crystal  space group  functional  result
FeCoNi  No. 107  DFT-PBEsol  ΔEf 0.01 eV/atom
ZrNbSi2  No. 71  PET-MAD-S 1.6 (machine-learned potential)  cell volume per atom 17.0 Å³/atom
Pt2GeSi  No. 31  r2SCAN+D3(BJ)  electronic DOS in a window of about ±0.4 eV centered on the Fermi energy 0.233 states/eV per atom
PtCoSi2  No. 26  WC  calculated bandgap 0.00 eV